DFT results

With r²SCAN+rVV10, we obtain for CsBiS2O8 (space group R-3) a formation energy of -1.71 eV atom⁻¹.